First-principles data

According to DFT (r2SCAN), Ca₂MgNi₂ (space group #127) has a density of states within about 0.4 eV of the Fermi level of 0.637 states/eV per atom.
At the DFT (r2SCAN) level, a N-for-C substitution in CLaMo₂Si₂ (space group #123) (12.5% N substitution) shows a density of states within about 0.4 eV of the Fermi level of 0.476 states/eV per atom.
At the hybrid DFT (HSE06) level, an Al-for-Si substitution (site 4 of 4) in CuLa₂NiSi₄ (space group #5) (sublattice concentration 1/16) shows a density of states within about 0.4 eV of the Fermi level of 0.262 states/eV per atom.
At the DFT (PBEsol) level, Cl substituting for F in PtAgF6 (space group R-3) (1 in 24) shows a density of states within about 0.4 eV of the Fermi level of 0.733 states/eV per atom.
At the SCAN+rVV10 level, A15 PtTi₃ shows a density of states within about 0.4 eV of the Fermi level of 1.149 states/eV per atom.
According to BLYP, a neutral Au antisite on the Zn site in AuPd₂Zn (space group #123) (32 atoms per supercell) has a density of states within about 0.4 eV of the Fermi level of 0.277 states/eV per atom.
According to DFT (r2SCAN), a neutral Zr vacancy in ZrTi2N3 (space group I4/mmm) (30-atom cell) has a density of states within about 0.4 eV of the Fermi level of 0.331 states/eV per atom.
According to DFT (r2SCAN), Cd substituting for Pd (10-fold site) in ScPdSn (space group P-62c) (1 in 12) (remark: doubtful) has a density of states within about 0.4 eV of the Fermi level of 0.336 states/eV per atom.
At the HSE12 level, GaNi₂Sc (space group #225) shows a density of states within about 0.4 eV of the Fermi level of 0.408 states/eV per atom.
At the hybrid DFT (HSE06) level, a neutral Hf vacancy defect (site 7 of 7) in C₆Hf₇N₂Ta (space group #8) (48 atoms per supercell) shows a density of states within about 0.4 eV of the Fermi level of 0.127 states/eV per atom.
According to HISS, Ge₂LaMgRh (space group #119) has a density of states within about 0.4 eV of the Fermi level of 0.329 states/eV per atom.
According to HISS, a neutral Al vacancy defect (next to 2 Al) in Al₄Ca₅ (space group #12) (36 atoms per supercell) has a density of states within about 0.4 eV of the Fermi level of 0.488 states/eV per atom.
At the hybrid DFT (HSE06) level, Nb₂TaZr (space group #123) shows a density of states within about 0.4 eV of the Fermi level of 1.209 states/eV per atom.
At the vdW-DF2 level, a Cr-for-Cu substitution in L10 AuCu (space group #123) (sublattice concentration 1/16) shows a density of states within about 0.4 eV of the Fermi level of 0.324 states/eV per atom, a spin polarisation near the Fermi level of 2.82 %, a net spin moment of the cell of 3.723 μB and a largest spin moment on one atom of 3.400 μB.
According to optPBE-vdW, Pd substituting for Mo in A15 Mo3Pt (space group Pm-3n) (2.08% Pd) (remark: doubtful) has a density of states within about 0.4 eV of the Fermi level of 1.006 states/eV per atom.
According to hybrid DFT (HSE06), a C-for-N substitution in GaNTi₂ (space group #194) (25% C substitution) has a density of states within about 0.4 eV of the Fermi level of 0.298 states/eV per atom.
According to DFT (PBEsol), MgTiPdIn (space group P4mm) has a density of states within about 0.4 eV of the Fermi level of 0.792 states/eV per atom.
At the MN12-SX level, a neutral Y antisite on the Hf site in HfSbY (space group #129) (24 atoms per supercell) shows a density of states within about 0.4 eV of the Fermi level of 0.601 states/eV per atom.
At the DFT (r2SCAN) level, Cr₉Mo₄ (space group #166) shows a density of states within about 0.4 eV of the Fermi level of 1.100 states/eV per atom.
At the DFT (LDA) level, a neutral Ag vacancy defect (site 2 of 4) in Ag₈Al₃ (space group #12) (33 atoms per supercell) shows a density of states within about 0.4 eV of the Fermi level of 0.279 states/eV per atom.
According to r²SCAN+SOC, a neutral Rh antisite on the Ag site in Ag₂Ba₈PtRh (space group #10) (24 atoms per supercell) has a density of states within about 0.4 eV of the Fermi level of 0.599 states/eV per atom.
At the vdW-DF3-opt2 level, C₃MoTi₂ (space group #62) shows a density of states within about 0.4 eV of the Fermi level of 0.351 states/eV per atom.
According to DFT (PBEsol), a neutral Si vacancy defect in C₄Hf₂NbSi (space group #26) (32 atoms per supercell) has a density of states within about 0.4 eV of the Fermi level of 0.228 states/eV per atom.
At the r²SCAN+SOC level, the (001) facet of titanium arsenide (TiAs) (space group #198) (12.5-Å-thick slab) shows a density of states within about 0.4 eV of the Fermi level of 0.554 states/eV per atom.
At the DFT (PBEsol) level, GeSe₂Te₃Y₆ (space group #12) shows a density of states within about 0.4 eV of the Fermi level of 0.404 states/eV per atom, a shear modulus (Hill average) of 40.78 GPa, a Young's modulus (Hill average) of 103.0 GPa, a Poisson's ratio (Hill average) of 0.262, a longitudinal speed of sound in a polycrystal of 4.543 km/s and a transverse speed of sound in a polycrystal of 2.578 km/s.
At the DFT (r2SCAN) level, CGa₂Mo₂ (space group #194) shows a density of states within about 0.4 eV of the Fermi level of 0.394 states/eV per atom.
According to hybrid DFT (HSE06), I substituting for S in BaCu3S3 (space group R-3) (1 in 12) (remark: doubtful: the average over energy may be far from the value at the Fermi level itself, and can even change the other way) has a density of states within about 0.4 eV of the Fermi level of 0.397 states/eV per atom.
At the MGGAC level, Mn₂O₆Y (space group #162) shows a density of states within about 0.4 eV of the Fermi level of 0.424 states/eV per atom, a spin polarisation near the Fermi level of 97.78 % and a largest spin moment on one atom of 2.666 μB.
At the rVV10 level, P substituting for Se (site 6 of 6) in HfZrPtSe6 (space group P3m1) (1 in 24) shows a density of states within about 0.4 eV of the Fermi level of 0.226 states/eV per atom.
At the hybrid DFT (HSE06) level, a Cd-for-Mg substitution in In₂LaMgPd₄ (space group #166) (sublattice concentration 1/4) shows a density of states within about 0.4 eV of the Fermi level of 0.402 states/eV per atom.
According to DFT (PBEsol), a neutral Cu interstitial in CuPS (space group Pnma) (24-atom cell) has a density of states within about 0.4 eV of the Fermi level of 0.113 states/eV per atom.
At the DFT (PBEsol) level, O₂PbZr₂ (space group #139) shows a density of states within about 0.4 eV of the Fermi level of 0.461 states/eV per atom.